Simulation summary

DFT-r2SCAN run on Cu2TiSe2Te (Imm2) finished: density = 5.441 g/cm^3, average nearest-neighbour interatomic distance = 2.432 Å, unit-cell parameter a = 4.059 Å, unit-cell parameter b = 11.87 Å, unit cell dimension c = 5.833 Å, average distance from the Ti site to its 4 nearest neighbors = 2.531 Å
DFT-r2SCAN run on Ti2RhNi8 (C2/m) finished: density = 8.769 g/cm^3, average nearest-neighbour interatomic distance = 2.461 Å, unit-cell parameter a = 12.94 Å, unit-cell parameter b = 3.573 Å, unit cell dimension c = 5.677 Å, interaxial angle β in the conventional cell = 105.4 degrees
DFT-r2SCAN run on CaIn2GeO6 (R-3) finished: density = 5.470 g/cm^3, average nearest-neighbour interatomic distance = 2.012 Å, unit-cell parameter a = 5.340 Å, unit cell dimension c = 16.17 Å, average distance from the In site to its 3 nearest neighbors = 2.110 Å
DFT-r2SCAN run on Ga5N3As2 (C2) finished: density = 5.937 g/cm^3, average nearest-neighbour interatomic distance = 2.067 Å, unit-cell parameter a = 10.96 Å, unit-cell parameter b = 4.957 Å, unit cell dimension c = 7.789 Å, interaxial angle β in the conventional cell = 134.4 degrees
DFT-HSE06 run on MgMn3SeTe3 (Amm2) (remark: not the ground state) finished: density = 4.307 g/cm^3, average nearest-neighbour interatomic distance = 2.690 Å, unit-cell parameter a = 4.463 Å, unit-cell parameter b = 8.925 Å, unit cell dimension c = 12.60 Å, average distance from the Mn site to its 4 nearest neighbors = 2.724 Å
r2SCAN+D3(BJ) run on C5As4 (R3c) finished: density = 2.944 g/cm^3, average nearest-neighbour interatomic distance = 1.565 Å, unit-cell parameter a = 10.08 Å, unit cell dimension c = 13.84 Å, average distance from the As site to the atoms in its nearest-neighbour shell = 1.667 Å
r2SCAN+rVV10 run on Sn3S4Te2 (P-3m1) finished: density = 5.235 g/cm^3, average nearest-neighbour interatomic distance = 2.678 Å, unit-cell parameter a = 3.796 Å, unit cell dimension c = 18.80 Å, average distance from the Sn site to the atoms in its nearest-neighbour shell = 2.616 Å
DFT-r2SCAN run on YVNi4 (F-43m) (remark: not the ground state) finished: density = 7.570 g/cm^3, average nearest-neighbour interatomic distance = 2.561 Å, unit-cell parameter a = 6.901 Å, average distance from the V site to its 16 nearest neighbors = 2.891 Å
DFT-PBEsol run on Cu3ZnAl2 (P4/mmm) finished: density = 6.728 g/cm^3, average nearest-neighbour interatomic distance = 2.547 Å, unit-cell parameter a = 3.021 Å, unit cell dimension c = 8.382 Å, closest interatomic contact involving copper = 2.542 Å
rev-vdW-DF2 run on Na2PdI6 (R-3) finished: density = 4.867 g/cm^3, average nearest-neighbour interatomic distance = 2.830 Å, unit-cell parameter a = 7.622 Å, unit cell dimension c = 18.59 Å, average distance from the I site to the atoms in its nearest-neighbour shell = 2.729 Å
DFT-PBEsol run on AsSbSTe2 (Cm) finished: density = 6.058 g/cm^3, average nearest-neighbour interatomic distance = 2.669 Å, unit-cell parameter a = 17.98 Å, unit-cell parameter b = 4.037 Å, unit cell dimension c = 7.383 Å, interaxial angle β in the conventional cell = 98.05 degrees
DFT-r2SCAN run on In3S4 (Fd-3m), +1% biaxial strain in the (001) plane finished: density = 4.625 g/cm^3, average nearest-neighbour interatomic distance = 2.590 Å, minimum first-shell distance around S = 2.562 Å, distance from S to its farthest first-shell neighbor = 2.686 Å, out-of-plane strain ε⊥ for the (001) orientation = -1.422 %
DFT-r2SCAN run on SnCd6S3Se4 (R3m) finished: density = 6.376 g/cm^3, average nearest-neighbour interatomic distance = 2.796 Å, unit-cell parameter a = 3.989 Å, unit cell dimension c = 68.32 Å, average distance from the Sn site to its 6 nearest neighbors = 2.906 Å
DFT-r2SCAN run on MgBeSnPbP4 (Ama2) finished: density = 4.372 g/cm^3, average nearest-neighbour interatomic distance = 2.325 Å, unit-cell parameter a = 7.957 Å, unit-cell parameter b = 7.956 Å, unit cell dimension c = 11.60 Å
DFT-r2SCAN run on InTlH6 (Fm-3m) finished: density = 4.662 g/cm^3, average nearest-neighbour interatomic distance = 1.915 Å, unit-cell parameter a = 7.738 Å, average distance from the H site to its 2 nearest neighbors = 1.935 Å
rVV10 run on C17H10N5O8Te4 (P-1) finished: density = 2.719 g/cm^3, average nearest-neighbour interatomic distance = 1.271 Å, unit-cell parameter a = 9.244 Å, unit-cell parameter b = 11.33 Å, unit cell dimension c = 12.20 Å, average distance from the Te site to its 2 nearest neighbors = 2.103 Å
HSE06+D3 run on C4Cl3CoO4Si (R3) finished: density = 1.952 g/cm^3, average nearest-neighbour interatomic distance = 1.469 Å, unit-cell parameter a = 10.02 Å, unit cell dimension c = 8.971 Å, average distance from the Si site to its 4 nearest neighbors = 2.105 Å
DFT-PBEsol run on Cr4Cd2CAs (P-3m1) (remark: not the ground state; doubtful) finished: density = 8.173 g/cm^3, average nearest-neighbour interatomic distance = 2.349 Å, unit-cell parameter a = 2.858 Å, unit cell dimension c = 14.93 Å, average distance from the Cd site to its 12 nearest neighbors = 2.854 Å
DFT-r2SCAN run on WC-type tungsten mononitride finished: density = 16.03 g/cm^3, average nearest-neighbour interatomic distance = 2.196 Å, unit-cell parameter a = 2.855 Å, unit cell dimension c = 2.903 Å, closest interatomic contact involving tungsten = 2.196 Å; vs measured: density = 15940 kg/m³ (hexagonal), a = 2.893, c = 2.826 Å (delta, hexagonal)
DFT-PBEsol run on NbCoNiAl (P42/mmc) finished: density = 7.658 g/cm^3, average nearest-neighbour interatomic distance = 2.557 Å
r2SCAN+rVV10 run on VSn2PtS8 (P-3m1) finished: density = 4.933 g/cm^3, average nearest-neighbour interatomic distance = 2.477 Å, unit-cell parameter a = 3.555 Å, unit cell dimension c = 22.75 Å, average distance from the S site to its 3 nearest neighbors = 2.477 Å
DFT-r2SCAN run on Hf2NiSi3 (Fmmm) finished: density = 9.032 g/cm^3, average nearest-neighbour interatomic distance = 2.372 Å, unit-cell parameter a = 7.235 Å, unit-cell parameter b = 7.660 Å, unit cell dimension c = 13.27 Å, average distance from the Hf site to its 12 nearest neighbors = 2.858 Å
DFT-HSE06 run on Pb4SSe2Te (R3m), R3m order with 10% unlike pairs finished: density = 7.969 g/cm^3, average nearest-neighbour interatomic distance = 3.083 Å, unit-cell parameter a = 4.387 Å, unit cell dimension c = 86.00 Å
DFT-r2SCAN run on Sr2YFe3O9 (P-3m1) finished: density = 5.723 g/cm^3, average nearest-neighbour interatomic distance = 2.059 Å, unit-cell parameter a = 5.410 Å, unit cell dimension c = 6.589 Å, average distance from the Y site to its 12 nearest neighbors = 2.658 Å